First-principles data

Crystal; Symmetry; Method; Result
Y2Co2Ru; C2/c; r2SCAN; "Co–Co nearest-neighbor distance 2.45 angstrom; nearest-neighbour bond length d(Co–Ru) 2.45 angstrom; nearest-neighbour bond length d(Y–Co) 2.83 angstrom"
Pd2Ag2Au7 intermetallic; Immm; r2SCAN; "unscreened Drude ħω_p 5.58 eV; smallest principal value of unscreened ħω_p 5.11 eV; −ε1/ε2 at 633 nm 0.42; total solar absorptance of an opaque surface 34 %; visible transmittance T_vis at a film thickness of 10 nm 29 %; spectral width of the indefinite-permittivity range 0.00 eV"
Pr3Zn11 intermetallic; Immm; r2SCAN; "interband imaginary permittivity ε″ at 3 eV 14; interband imaginary permittivity ε″ at 5 eV 7.0"
C16H28Co2N2O22P4; P-1; r2SCAN+rVV10; "nitrogen electric field gradient (Vzz) 2.00 ×10²¹ V/m²; asymmetry parameter η of the N EFG tensor 0.35; magnitude of CQ(N) 0.990 MHz; N NQR frequency ν_NQR (highest line) 0.830 MHz; cobalt electric field gradient (Vzz) 9.71 ×10²¹ V/m²; asymmetry parameter η of the Co EFG tensor 0.72"
CaMg2Rh2 intermetallic; P4/mbm; r2SCAN; "Drude plasma frequency 3.57 eV; Fermi-surface rms average of vF 5.60 ×10⁵ m/s; product of electrical resistivity ρ and carrier mean free path λ 22.7 ×10⁻¹⁶ Ω m²; lowest free-carrier plasma energy 2.94 eV; max. plasma freq. 4.57 eV; ρ × λ (best axis) 13.5 ×10⁻¹⁶ Ω m²"
Sc2MgRu; P4/mmm; r2SCAN; density of states at the Fermi level 0.41 per eV per atom
Rb4La3USe8; R-3m; r2SCAN+rVV10; "ΔE_hull 1 meV/atom; E_coh 4.70 eV atom⁻¹; volumetric mass density 5.08 g/cm^3; formation energy E_f calculated with spin–orbit coupling (SOC) -1.961 eV atom⁻¹"
NaPO3; P-1; r2SCAN; "average Bader charge of Na 0.90 e; average Bader charge of P 3.86 e; average Bader charge of O -1.59 e"
NbRbB2O6; Pmn21; r2SCAN; "K/μ 1.83; longitudinal elastic wave velocity (vl) 4.92 km/s; transverse sound velocity 2.77 km/s; average sound velocity 3.08 km/s; Debye temperature θD 380 K; amorphous limit of the lattice thermal conductivity 1.0 W/(m·K)"
C5H5O4Cl; P-1; r2SCAN+rVV10; electron effective mass m* 15.00 m₀
bismuth palladium fluoride BiPd2F8; C2/m; r2SCAN+rVV10; Pd spin moment magnitude (with SOC) 0.29 Bohr magnetons
C14H10MnN6O4; Cc; r2SCAN+rVV10; mean local plus induced spin moment per Mn atom 5 Bohr magnetons